{"compound": "Al on the Ti sublattice at the (113) twin in C54 TiSi2", "system": "2.79 solute atoms per nm², with a the shortest axis and c the longest", "method": "r2SCAN + Landauer transport", "remark": "this method missed its lab check on pure metals' clean boundaries; may not be converged", "specific resistance added to the clean boundary's [fΩ m²]": 0.39, "specific resistance [fΩ m²]": 2.06, "mean electron reflection probability [%]": 55.3, "Landauer conductance per area [×10¹⁵ S/m²]": 0.2682}
{"compound": "a-InGaZnO4 (low density, 5.53 g/cc)", "system": "O atom (bonded to 1 Ga and 2 Zn; 2.98 Å from the defect) at interstitial H (charge -1; as H on metal; nearest metals Zn at 1.7 Å, Zn at 1.7 Å, Ga at 3.3 Å, Zn at 3.5 Å and In at 3.7 Å)", "method": "r2SCAN", "remark": "not checked against measurements; a learned potential made the glass; usually not the lowest form at this charge; without the cell's charged background, about 0.2 eV higher per unit of positive charge; with the core hole its sign may differ", "initial-state O 1s binding-energy shift (relative to its element's mean in the defect-free film) [eV]": -0.75, "initial-state O 1s binding-energy shift (relative to the same atom without the defect) [eV]": -0.61}
{"compound": "Si(111) with hydrogen termination", "system": "reaction GeH2(g) + H* → GeH3* (insertion in a surface bond) at a surface Si atom, 1.15 nm² cell", "method": "r2SCAN+rVV10", "remark": "its k-points omit Γ, so the gap may be too wide", "calculated gap of the thin slab with its surface states (before the step) [eV]": 1.26, "calculated gap of the thin slab with its surface states (at the transition state) [eV]": 1.27, "calculated gap of the thin slab with its surface states (with the products adsorbed) [eV]": 1.27}
{"compound": "vacant O site near the junction of HfO2 with the (001) surface of Si", "system": "0.3 Å into the amorphous HfO2 from interface 1, the upper (001) face of Si against HfO2, total charge 0, reaction: among the atoms of the O vacancy + H2, a step that breaks Si-H, Si-H and O-Hf and forms Si-H and Si-H", "method": "r2SCAN", "remark": "one path at one site in one model; not checked against measurements", "energy of the initial state relative to the neutral site alone and H2 in the gas [eV]": -0.08, "energy of the final state relative to the neutral site alone and H2 in the gas [eV]": 0.22}
{"compound": "gaseous VI4⁺", "system": "singlet, cation of: vanadium tetraiodide", "method": "ωB97X-D3(BJ)", "V-I distance (center to ligand) [Å]": 2.380, "I-V-I angle [degrees]": 109}
{"compound": "one Au atom on a free-standing octahedral (1T) HfS2 monolayer missing one S atom from the upper face and a nearest S atom from the lower face", "method": "RPBE on r2SCAN+rVV10 geometries", "remark": "not checked against measurements; leaving the opening costs more", "barrier to pass through the sheet from where it lands [eV]": 1.63}
{"compound": "Co(tmeda)(C2H4)Cl adsorbed on Al/Co-terminated CoAl(110)", "system": "tmeda: tetramethylethylenediamine", "method": "rev-vdW-DF2", "remark": "this method missed its lab check; a pose with a barely broken bond is lower; some starts fell apart, so it may be short-lived", "formation energy (against Co(s), CH4(g), NH3(g), HCl(g) and H2(g)) [eV]": 5.20}
{"compound": "NiO(Me-amd)* decomposition to NiO* and Me-amd* on Ni(111)", "system": "Me-amd: N,N'-dimethylacetamidinate", "method": "harmonic transition-state theory on r2SCAN+rVV10//rev-vdW-DF2", "remark": "the same calculation in rev-vdW-DF2 missed its lab check on barriers", "log10 of the forward rate constant in s⁻¹ (200 °C)": 6.1, "log10 of the forward rate constant in s⁻¹ (300 °C)": 7.4, "log10 of the forward rate constant in s⁻¹ (400 °C)": 8.3, "log10 of the backward rate constant in s⁻¹ (300 °C, per site at unit coverages)": 11.0}
{"compound": "gas-phase dissociative ionization e⁻ + WCp(CO) → WCp + CO⁺ + 2 e⁻", "method": "r2SCAN-D4//ωB97X-D3(BJ)", "remark": "not checked against measurements; a ground state's spin is unsure; a structure keeps a stray imaginary mode", "thermochemical threshold energy at 0 K [eV]": 16.54}
{"compound": "gas-phase dissociation AlMe(OiPr)⁺ → AlMe + OiPr⁺ (rearranged)", "method": "ωB97M-V//ωB97X-D3(BJ)", "remark": "not checked against measurements", "dissociation energy at 0 K [eV]": 2.70}
{"compound": "bare TiN(100) substrate compared with an amorphous Si3N4 substrate exposing 4.3 NH2 and 4.3 NH sites per nm²", "system": "initial uptake of (benzene)(1,3-cyclohexadiene)ruthenium after the inhibitor butanethiol (100 Pa; a full layer wherever it stays), precursor at 10 Pa", "method": "transition-state theory on optB88-vdW//r2SCAN+rVV10 (no better than guessing on published processes)", "remark": "r2SCAN+rVV10 missed its lab check on sticking probabilities; first steps on ideal surfaces, not a film's selectivity; one patch of a glass that a learned potential made; the limits are for a further step that takes 1 s or no time; the slab has a lower form; this approach missed its lab check on selectivity; uptake on Si3N4 may be too low; uptake on TiN(100) may be too low", "lower limit of log10 of the uptake rate on TiN(100) over that on Si3N4 (150 °C)": -54.7, "lower limit of log10 of the uptake rate on TiN(100) over that on Si3N4 (250 °C)": -44.3, "lower limit of log10 of the uptake rate on TiN(100) over that on Si3N4 (350 °C)": -37.2, "upper limit of log10 of the uptake rate on TiN(100) over that on Si3N4 (150 °C)": -49.3, "upper limit of log10 of the uptake rate on TiN(100) over that on Si3N4 (250 °C)": -37.2, "upper limit of log10 of the uptake rate on TiN(100) over that on Si3N4 (350 °C)": -29.8}
{"compound": "one CO2 molecule on free-standing monolayer h-BN with a ten-atom hole (two fused rings) whose 8 rim atoms each carry one H", "system": "the relaxed defect's two sides differ, and one is called the upper, at the transition state for passing through", "method": "r2SCAN+rVV10", "harmonic wavenumber of the guest with the sheet held still (highest mode) [cm-1]": 2405, "harmonic wavenumber of the guest with the sheet held still (2nd highest mode) [cm-1]": 1349, "harmonic wavenumber of the guest with the sheet held still (3rd highest mode) [cm-1]": 632, "harmonic wavenumber of the guest with the sheet held still (4th highest mode) [cm-1]": 617, "harmonic wavenumber of the guest with the sheet held still (5th highest mode) [cm-1]": 128}
{"compound": "reaction RuOF4(g) + SiH3N(CH3)2(g) → RuO(N(CH3)2)F3(g) + SiH3F(g)", "method": "CCSD(T)//ωB97X-D3(BJ)", "remark": "not checked against measurements", "reaction enthalpy at 298 K [kJ/mol]": -208.5}
{"compound": "neutral Se atom interacting with a neutral Ir atom in vacuum", "system": "lowest electronic state found, relative to the separate atoms", "method": "scalar-relativistic r2SCAN", "remark": "not checked against measurements", "interaction energy (0.35 Å apart) [eV]": 8953.6, "interaction energy (0.4 Å apart) [eV]": 6137.3, "interaction energy (0.45 Å apart) [eV]": 4331.6, "interaction energy (0.5 Å apart) [eV]": 3095.0, "interaction energy (0.6 Å apart) [eV]": 1617.7, "interaction energy (0.7 Å apart) [eV]": 906.5}
{"compound": "clean (100) surface of TiN", "system": "N atom (bonded to 2 C and Hf, and to Ti of the surface; N-C 1.46 to 1.47 Å, N-Hf 2.29 Å, N-surface Ti 2.28 Å; one of 2 alike) of intact adsorbed HfCp(NMe2)3, coverage 0.86 per nm²", "method": "r2SCAN on r2SCAN+rVV10 geometries", "remark": "the hole is probably overscreened in this small cell", "Bader charge of N (with the core hole, counting its charge) [e]": -1.21, "adsorbate's gain of Bader electrons with the core hole (which overstates the charge transfer)": 0.63}
{"compound": "non-polar orthorhombic (Pbcn) HfO2 with Ta on 3.12% of the cation sites and N on 1.56% of the anion sites", "system": "stress-free, one quasi-random Hf31TaO63N cell", "method": "HSE06 on r2SCAN+rVV10 geometries", "remark": "not checked against measurements", "calculated band gap (counting any defect levels) [eV]": 5.35}
{"compound": "model SiOCH: methylated a-SiO2, 2.8 Si-CH3 nm⁻², 1.4 OH nm⁻²", "system": "reaction Ru(dmbd)(CO)3 → Ru(dmbd)(CO)2* + CO (Ru(dmbd)(CO)3 = tricarbonyl(2,3-dimethylbutadiene)ruthenium), 1.45 nm² cell, gas at 10 Pa", "method": "transition-state theory on ωB97M-V//r2SCAN+rVV10", "remark": "r2SCAN+rVV10 missed its lab check on sticking probabilities; one patch of a glass that a learned potential made; the slab may have a lower form", "log10 of the net rate per site in s⁻¹, ignoring competing reactions (150 °C)": -13.3, "log10 of the net rate per site in s⁻¹, ignoring competing reactions (250 °C)": -11.0, "log10 of the net rate per site in s⁻¹, ignoring competing reactions (350 °C)": -9.5, "log10 of the net rate per site in s⁻¹, ignoring competing reactions (450 °C)": -8.4}
{"compound": "amorphous In-Zn-O with In:Zn = 1:3", "system": "O atom (neighbours Zn at 1.95 Å (which has 5 O), Zn at 1.96 Å (4 O), Zn at 1.97 Å (5 O), Zn at 1.97 Å (4 O)), defect-free, quenched sample 2, 1 eV broadening, energy scale calibrated to ZnO's measured peak", "method": "r2SCAN with a full core hole", "remark": "such values missed their lab check; a learned potential made the glass", "onset of the O K-edge absorption (where the cross-section reaches 0.25 Mb) [eV]": 532.26, "centroid of the O K-edge absorption (over 528 to 548 eV) [eV]": 538.75, "peak energy of the O K-edge absorption (1st of 3 peaks) [eV]": 534.8, "peak energy of the O K-edge absorption (2nd of 3 peaks) [eV]": 537.3, "peak energy of the O K-edge absorption (3rd of 3 peaks) [eV]": 543.7}
{"compound": "CO adsorbed on Si-terminated IrSi(011) (axes b < a < c)", "method": "rev-vdW-DF2", "zero-point energy change on adsorption [eV]": 0.07, "net Bader charge on the adsorbate [e]": -0.25, "work function change on adsorption (one adsorbate per 1.57 nm²) [eV]": 0.16, "highest harmonic wavenumber of the adsorbate [cm-1]": 1819}
{"compound": "gas-phase dissociative ionization e⁻ + VMe2 → VMe⁺ + CH3 + 2 e⁻", "method": "ωB97M-V//ωB97X-D3(BJ)", "remark": "not checked against measurements; a structure keeps a stray imaginary mode", "thermochemical threshold energy at 0 K [eV]": 9.14}
{"compound": "atomic Cl adsorbed on amorphous Si3N4 with 4.3 NH2 and 4.3 NH per nm²", "system": "coverage 0.86 per nm²", "method": "r2SCAN+rVV10", "remark": "one small patch, and a learned potential made the glass; the surface is metastable, as it has a lower form; a bond of the surface opens", "net Bader charge on the adsorbate [e]": -0.81, "vacuum level shift on adsorption [eV]": 0.38, "magnitude of the adsorbate's Hirshfeld spin moment [μB]": 0.00}
{"compound": "free-standing fluorite-type CeO2 (Fm-3m) nanosheet with (110) faces and 4 cation layers", "system": "bare", "method": "HSE06 on r2SCAN+rVV10 geometries", "remark": "not checked against measurements", "surface energy (mean of both faces) [J/m2]": 1.12, "energy relative to the bulk cubic (fluorite, Fm-3m) phase [meV per cation]": 729.0, "magnitude of the difference between its faces' vacuum levels [eV]": 0.00}
{"compound": "gas-phase HCl activation by RuCl2(CO)2 through oxidative addition to yield RuHCl3(CO)2", "method": "transition-state theory with Eckart tunneling on PW6B95-D3(BJ)//ωB97X-D3(BJ)", "remark": "the same calculation in ωB97M-V missed its lab check on rates; may be far slower at low pressure", "log10 of the rate constant in cm³ molecule⁻¹ s⁻¹ (100 °C, high-pressure limit)": -23.6, "log10 of the rate constant in cm³ molecule⁻¹ s⁻¹ (200 °C, high-pressure limit)": -21.4, "log10 of the rate constant in cm³ molecule⁻¹ s⁻¹ (300 °C, high-pressure limit)": -19.9, "log10 of the rate constant in cm³ molecule⁻¹ s⁻¹ (400 °C, high-pressure limit)": -18.8}
{"compound": "neutral Sr atom interacting with a neutral Os atom in vacuum", "system": "lowest electronic state found, relative to the separate atoms", "method": "scalar-relativistic LDA", "remark": "not checked against measurements; lacks spin-orbit coupling, which matters here", "interaction energy (1.1 Å apart) [eV]": 136.3, "interaction energy (1.2 Å apart) [eV]": 83.72, "interaction energy (1.3 Å apart) [eV]": 50.93, "interaction energy (1.4 Å apart) [eV]": 30.21, "interaction energy (1.5 Å apart) [eV]": 17.12, "interaction energy (1.6 Å apart) [eV]": 8.994}
{"compound": "reaction RuCp2* + O* → Ru(cyclo[CCHCHCHCH])(Cp)* + OH* on Ru(10-15)", "method": "rev-vdW-DF2", "C-H distance in the transition state (breaking bond) [Å]": 1.44, "H-O distance in the transition state (forming bond) [Å]": 1.30, "magnitude of the transition state's imaginary frequency (rigid slab) [cm-1]": 1680, "net Bader charge on the adsorbate in the transition state [e]": -1.38, "zero-point correction to the forward barrier [eV]": -0.17}
{"compound": "dinickel silicide", "space_group": "Pnma", "system": "randomly distributed substitutional Ni on Si sites, 12.0 per 100 lattice sites, or 36% of the Si sites", "method": "PBEsol", "remark": "a cell changed shape, which a film might not allow", "density of states at the Fermi level [states/(eV atom)]": 0.84}
{"compound": "wurtzite GaN", "space_group": "P63mc", "system": "S on N's site next to interstitial N, charge 0", "method": "r2SCAN", "remark": "such values missed their lab check", "initial-state N 1s binding-energy shift from the perfect crystal (one atom 1.6 Å from the defect's centre) [eV]": -0.69, "initial-state N 1s binding-energy shift from the perfect crystal (one atom 2.7 Å from the defect's centre) [eV]": 0.00, "initial-state N 1s binding-energy shift from the perfect crystal (mean over 2 atoms 3.0 Å from the defect's centre) [eV]": -0.08, "initial-state N 1s binding-energy shift from the perfect crystal (mean over 2 atoms 3.2 Å from the defect's centre, the lower in value of 2 sorts there) [eV]": 0.03, "initial-state N 1s binding-energy shift from the perfect crystal (mean over 2 atoms 3.2 Å from the defect's centre, the higher in value of 2 sorts there) [eV]": 0.18, "initial-state N 1s binding-energy shift from the perfect crystal (one atom 3.3 Å from the defect's centre) [eV]": 0.13}
{"compound": "formation of Mo(CO)* and N* from MoN(CO)* on the Mo/N-terminated β-Mo2N(001) slab", "method": "r2SCAN+rVV10//rev-vdW-DF2", "remark": "the same calculation in rev-vdW-DF2 missed its lab check; the saddle has no imaginary mode on a rigid slab", "activation barrier from the adsorbed reactant [eV]": 0.74}
{"compound": "Se-site H in free-standing GaSe single layer", "method": "HSE06", "remark": "not checked against measurements", "formation energy when neutral (from H2 gas and solid Se) [eV]": 3.29}
{"compound": "clean iridium (111) surface", "system": "reaction C5H5* + H* → CpH (ligand's removal by adsorbed hydrogen; following CpH → C5H5* + H*), 1.02 nm² cell", "method": "RPBE//r2SCAN+rVV10", "remark": "not checked against measurements", "activation barrier [eV]": 0.84, "reverse barrier (from the adsorbed products) [eV]": 0.40, "overall barrier (largest rise from any state to a later one, desorption included) [eV]": 0.89}
{"compound": "gas-phase ion-pair formation e⁻ + BH2(NEtMe) → BH(NEtMe)⁺ + H⁻ + e⁻", "method": "r2SCAN-D4//ωB97X-D3(BJ)", "remark": "not checked against measurements", "thermochemical threshold energy at 0 K [eV]": 9.98}
{"compound": "gas-phase dissociative electron attachment e⁻ + n-C3F7OCF=CF2 → CF3CFCF2OCFCF2⁻ (rearranged) + F", "system": "parent molecule: perfluoro(propyl vinyl ether)", "method": "B2GP-PLYP-D3(BJ)//ωB97X-D3(BJ)", "remark": "not checked against measurements", "thermochemical threshold energy at 0 K [eV]": 1.38}